We ran PBEsol on the (211) twin boundary in θ-CuAl2 with Mo at the Cu site (1.36 solutes per nm² of boundary) (remark: not checked against measurements; may include another fault beside the boundary) and found that its minimum E_seg with respect to an equivalent bulk CuAl2 site (negative if bound) is -0.65 eV.